Task: estimate the rVV10 result for C22H18N4O6S2 (P2_1/c) (+0.5% uniaxial deformation along [100]).
Answer: m_h* (harmonic average over directions) 3.469 m_0, strain energy 0.047 meV atom⁻¹ and tension-positive uniaxial stress 0.213 GPa

Q: What does PBEsol give for Nb2Pd3Pt3 (Pmmm)?
A: The average volume per atom is 15 Å³/atom.